According to DFT (r2SCAN), YCuZn4 (Pmma) has an unscreened free-carrier plasma energy ħω_p of 4.67 eV, a lowest bare plasma energy over all polarisations of 3.44 eV, an energy of the lowest plasmon mode of 13.19 eV, a plasmonic quality factor −ε1/ε2 at 633 nm of 0.11, a total solar absorptance of an opaque surface of 37 % and a luminous transmittance of a 10 nm thick film of 21 %.
At the DFT (r2SCAN) level, YNbO₄ (I4₁/amd) shows a me* (∥ ab) of 1.2 m₀ and a conduction-band effective mass along c of 0.85 m₀.
At the r²SCAN+U level, La2Ti3VO10 (C222) shows a logarithmic derivative of the magnetic moment with respect to volume of 0.31 and a bulk modulus of 151 GPa.
At the DFT (r2SCAN) level, Rh3Pt5 (P4/mmm) shows a magnetic moment per atom of 0.2 μB per atom.
At the DFT (r2SCAN) level, CrFeRh (I4mm) shows a ħω_p of 1.74 eV, a root-mean-square Fermi velocity of 2.87 ×10⁵ m/s, an electrical resistivity times electron MFP of 50.8 ×10⁻¹⁶ Ω m², a smallest principal plasma frequency of 1.04 eV, an ωp,max of 2.00 eV and a ρ0λ along the best axis of 37.9 ×10⁻¹⁶ Ω m².
At the DFT (r2SCAN) level, CoCr2Te4 (C2/m) shows a resistivity × MFP, worst axis of 55.1 ×10⁻¹⁶ Ω m² and a current spin polarization of 65 %.
At the DFT (r2SCAN) level, Tm3PbC (Pm-3m) shows a Vzz(Pb) of 0.00 ×10²¹ V/m² and a Vzz(C) of 0.00 ×10²¹ V/m².
At the DFT (r2SCAN) level, NaBiWO₄(SeO₄) (I4̄) shows a shortest Se–O bond length of 1.65 Å, a shortest W–O bond length of 1.79 Å, a shortest Bi–O bond length of 2.40 Å and a shortest Na–O bond length of 2.49 Å.
At the DFT (r2SCAN) level, Sc₂Zr₂Ir₃ (R3̄m) shows a theoretical Eg^SOC of 0.00 eV.
According to r²SCAN+U, Pb₂BiFeO₆ (C2/m) has a m*_DOS (electrons) of 0.68 m₀, an effective density of states in the conduction band at room temperature of 1.4e+19 cm⁻³, a ΔE to next CB (same spin) of 1.27 eV, an effective mass of a hole (m*h) of 2.1 m₀, a hole density-of-states effective mass of 3.7 m₀ and a Nv at room temperature of 1.8e+20 cm⁻³.
According to r²SCAN with spin–orbit coupling, KBaVS₄ (P2₁/m) has a hole-band spin splitting of 0.00 meV, an α (VB spin splitting) of 0.00 eV Å, an energy separation of the spin-split conduction bands of 0.00 meV and a CB spin-splitting coefficient α of 0.00 eV Å.
At the r²SCAN with spin–orbit coupling level, Hg2TlF (Pmmn) shows a hole-band spin splitting of 0.00 meV, an α (VB spin splitting) of 0.00 eV Å, an energy separation of the spin-split conduction bands of 0.00 meV and a CB spin-splitting coefficient α of 0.00 eV Å.
According to DFT (r2SCAN), SrCa₅Zn₆ (Cmmm) has a 400–700 nm absorption cross section per volume of a sphere in water in the small-particle limit of 33 μm²/μm³ and a 700–1350 nm absorption cross section per volume of a sphere in water in the small-particle limit of 7.4 μm²/μm³.
According to DFT (r2SCAN), Pt2SbS4 (I41/a) has a N(EF) including spin-orbit coupling of 0.30 per eV per atom.
According to r²SCAN+U, LiSr₃MoO₆ (C2/c) has an average Li Bader charge of 0.91 e, an average Sr Bader charge of 1.59 e, an average Mo Bader charge of 2.58 e and an average O Bader charge of -1.38 e.
At the DFT (r2SCAN) level, Sc₃Rh₄Sn (R3̄m) shows a Re εr at 633 nm wavelength of 0.87 and an imaginary part of the dielectric constant at a wavelength of 633 nm of 13.